DFT results

ordered MoTe$_{1.5}$S$_{0.5}$ (Cm), isolated sheet, 2-layer slab / r2SCAN+rVV10 / calculated band gap E$_{g}$: 0.72 eV
CsNC (Amm2), (010) surface, 14.4 Å film / DFT-HSE06 / VBM depth below vacuum: 6.77 eV
Cd$_{3}$SSe$_{2}$ (Imm2) / DFT-PBE / ΔE$_{f}$: -0.62 eV atom⁻¹
MgSiN$_{2}$ (magnesium silicon nitride) (R-3m) / DFT-PBEsol / ΔE$_{f}$: -1.10 eV atom⁻¹